orthorhombic Hf3Pd4Ge2Si2 (Immm, No. 71) | r2SCAN | real permittivity ε′ at 633 nm: 6.0 | imaginary permittivity ε″ at 633 nm: 20
orthorhombic La3Sn4 (Cmcm, No. 63) | r2SCAN | real permittivity ε′ at 633 nm: 3.5 | imaginary permittivity ε″ at 633 nm: 21
cubic Ba2HfIrO6 (Fm-3m, No. 225) | r2SCAN | real permittivity ε′ at 633 nm: 4.6 | imaginary permittivity ε″ at 633 nm: 0.06
Zr3Ni2Si3 (Cmcm) | r2SCAN | real permittivity ε′ at 633 nm: 5.7 | imaginary permittivity ε″ at 633 nm: 19
TiCoCuGa (F-43m) | r2SCAN | real permittivity ε′ at 633 nm: 1.1 | imaginary permittivity ε″ at 633 nm: 16
cubic BaYRh4 (F-43m, No. 216) | r2SCAN | real permittivity ε′ at 633 nm: -13 | imaginary permittivity ε″ at 633 nm: 20
rhombohedral Sc8GeAs3Se4 (R-3m, No. 166) | r2SCAN | real permittivity ε′ at 633 nm: 6.6 | imaginary permittivity ε″ at 633 nm: 9.0
YRh4In6 (I-42m) | r2SCAN | real permittivity ε′ at 633 nm: -4.8 | imaginary permittivity ε″ at 633 nm: 17
orthorhombic CaAu5Zn2 (Immm, No. 71) | r2SCAN | real permittivity ε′ at 633 nm: -16 | imaginary permittivity ε″ at 633 nm: 14
Ba2MgGa3Sn4 (P-4m2) | r2SCAN | real permittivity ε′ at 633 nm: 5.8 | imaginary permittivity ε″ at 633 nm: 27
monoclinic Y3RuBr3 (P2_1/m, No. 11) | r²SCAN+rVV10 | real permittivity ε′ at 633 nm: 10 | imaginary permittivity ε″ at 633 nm: 6.5
orthorhombic ScSi (Pnma, No. 62) | r2SCAN | real permittivity ε′ at 633 nm: 5.7 | imaginary permittivity ε″ at 633 nm: 16
tetragonal Sr3Fe2TiO9 (P4/mmm, No. 123) | r²SCAN+U | real permittivity ε′ at 633 nm: 4.0 | imaginary permittivity ε″ at 633 nm: 2.8
La2ScNiIr2Sn3 (Amm2) | r2SCAN | real permittivity ε′ at 633 nm: 4.4 | imaginary permittivity ε″ at 633 nm: 23
tetragonal SrZn6Si2 (P4/mmm, No. 123) | r2SCAN | real permittivity ε′ at 633 nm: -6.8 | imaginary permittivity ε″ at 633 nm: 29
monoclinic La2AuAl2 (C2/m, No. 12) | r2SCAN | real permittivity ε′ at 633 nm: -1.1 | imaginary permittivity ε″ at 633 nm: 22